Simulation summary

Within PBEsol, Na₂Mg(CO₃)₂ in R3̄ (temperature: 300) is found to have a lattice thermal conductivity in its best direction at 300 K by the Boltzmann equation in PBEsol of 2.97 W/(m K), a lattice thermal conductivity in its worst direction at 300 K by the Boltzmann equation in PBEsol of 2.15 W/(m K), a ratio of the best direction's lattice thermal conductivity to the worst's at 300 K by the Boltzmann equation in PBEsol of 1.38, a mean lattice thermal conductivity with one isotope of each element at 300 K by the Boltzmann equation in PBEsol of 2.71 W/(m K), a mean width of the phonons, as a share of their frequency, at 300 K by the Boltzmann equation in PBEsol of 4.4 % and a free path beyond which half of the heat is carried at 300 K by the Boltzmann equation in PBEsol of 6.4 nm.
KMgAs in P4/nmm (temperature: 300) was studied in PBEsol, where its lattice thermal conductivity in its best direction at 300 K by the Boltzmann equation in PBEsol equals 4.96 W/(m K), its mean lattice thermal conductivity with one isotope of each element at 300 K by the Boltzmann equation in PBEsol equals 3.91 W/(m K), its share of the heat-carrying phonons' scattering that is by four-phonon collisions at 300 K by the Boltzmann equation in PBEsol equals 13 %, its free path beyond which half of the heat is carried at 300 K by the Boltzmann equation in PBEsol equals 19.2 nm, its lattice thermal conductivity along a at 300 K by the Boltzmann equation in PBEsol equals 4.96 W/(m K) and its lattice thermal conductivity along b at 300 K by the Boltzmann equation in PBEsol equals 4.96 W/(m K).